DFT results

1. barium thallium tantalum oxide Ba2TlTaO6 (Fm-3m, no. 225): DFT (PBEsol) (remark: without LO-TO splitting) top zone-centre optical mode 805 1/cm
2. Mn-Fe compound MnFe2 (Cmcm, no. 63), -1.2% biaxial strain in the (100) plane: PET-OMat-S (machine-learned potential) (remark: without LO-TO splitting) top zone-centre optical mode 315 1/cm